Computed values

* cubic Y2O3, complex formed by an oxygen monovacancy and a substitutional calcium impurity at the yttrium site, q = -1, Y site (6 × O, 2.28 Å): r2SCAN (remark: such values missed their lab check) initial-state O 1s core-level shift (CLS) in binding energy vs. pristine bulk, mean over 2 atoms 2.4 Å from the defect centre -0.48 eV, initial-state O 1s core-level shift (CLS) in binding energy vs. pristine bulk, mean over 2 atoms 2.8 Å from the defect centre -0.55 eV, O 1s binding energy shift from the defect-free crystal in the initial-state approximation, for one atom 3.5 Å from the defect centre (lower value of 2 site types at this distance) -0.51 eV, initial-state ΔE_B(O 1s) w.r.t. perfect crystal (one atom at r = 3.5 Å from defect center, higher-valued of 2 site types at this r) -0.23 eV, O 1s initial-state CLS (binding-energy scale, perfect-crystal reference) of one atom at a distance of 3.6 Å from the defect centre -0.24 eV, O 1s initial-state CLS (binding-energy scale, perfect-crystal reference) of one atom at a distance of 3.7 Å from the defect centre -0.22 eV
* beta-Ga2O3 in C2/m, Be on Ga's site next to Sn on Ga's site, charge 0, on the Ga site with 4 O at 1.84 to 1.87 Å and the Ga site with 6 O at 1.94 to 2.08 Å: r2SCAN (remark: such values missed their lab check) O 1s initial-state CLS (binding-energy scale, perfect-crystal reference) of one atom at a distance of 1.0 Å from the defect centre -0.30 eV, O 1s initial-state CLS (binding-energy scale, perfect-crystal reference) of one atom at a distance of 2.2 Å from the defect centre -0.68 eV, initial-state O 1s core-level shift (CLS) in binding energy vs. pristine bulk, mean over 2 atoms 2.3 Å from the defect centre 0.43 eV, initial-state O 1s core-level shift (CLS) in binding energy vs. pristine bulk, mean over 2 atoms 2.8 Å from the defect centre -0.67 eV, initial-state O 1s core-level shift (CLS) in binding energy vs. pristine bulk, mean over 2 atoms 3.0 Å from the defect centre 0.35 eV, O 1s initial-state CLS (binding-energy scale, perfect-crystal reference) of one atom at a distance of 3.7 Å from the defect centre 0.39 eV
* HfZrO4 in Pc, W on Hf's site next to a vacancy of Zr, polar orthorhombic phase, Hf and Zr in alternate (001) planes, charge 0: r2SCAN (remark: such values missed their lab check) O 1s initial-state CLS (binding-energy scale, perfect-crystal reference) of one atom at a distance of 1.1 Å from the defect centre 1.36 eV, O 1s initial-state CLS (binding-energy scale, perfect-crystal reference) of one atom at a distance of 2.0 Å from the defect centre 0.74 eV, O 1s initial-state CLS (binding-energy scale, perfect-crystal reference) of one atom at a distance of 2.2 Å from the defect centre 1.23 eV, O 1s binding energy shift from the defect-free crystal in the initial-state approximation, for one atom 2.7 Å from the defect centre (lower value of 2 site types at this distance) -0.73 eV, initial-state ΔE_B(O 1s) w.r.t. perfect crystal (one atom at r = 2.7 Å from defect center, higher-valued of 2 site types at this r) 0.36 eV, O 1s binding energy shift from the defect-free crystal in the initial-state approximation, for one atom 2.8 Å from the defect centre (lower value of 2 site types at this distance) 0.80 eV
* α-quartz GeO2 in P3_121, complex formed by an oxygen monovacancy and a substitutional fluorine impurity at the oxygen site, defect charge of -1: r2SCAN (remark: such values missed their lab check) initial-state ΔE_B(O 1s) w.r.t. perfect crystal (avg. of 2 atoms at r = 4.2 Å from defect center, lower-valued of 2 site types at this r) -0.83 eV, average initial-state O 1s core-level shift (CLS, binding-energy scale) from pristine bulk for 2 atoms in the shell 4.2 Å from the defect center, higher in value of the shell's 2 environments -0.67 eV
* monoclinic ZrO2 in P21/c, Hf on Zr's site next to Ti on Zr's site, charge 0: r2SCAN (remark: such values missed their lab check) O 1s initial-state CLS (binding-energy scale, perfect-crystal reference) of one atom at a distance of 1.2 Å from the defect centre -0.05 eV, O 1s initial-state CLS (binding-energy scale, perfect-crystal reference) of one atom at a distance of 1.5 Å from the defect centre -0.15 eV, O 1s initial-state CLS (binding-energy scale, perfect-crystal reference) of one atom at a distance of 2.3 Å from the defect centre 0.37 eV, initial-state O 1s core-level shift (CLS) in binding energy vs. pristine bulk, mean over 2 atoms 2.7 Å from the defect centre -0.01 eV, O 1s initial-state CLS (binding-energy scale, perfect-crystal reference) of one atom at a distance of 2.8 Å from the defect centre 0.17 eV, O 1s initial-state CLS (binding-energy scale, perfect-crystal reference) of one atom at a distance of 2.9 Å from the defect centre -0.07 eV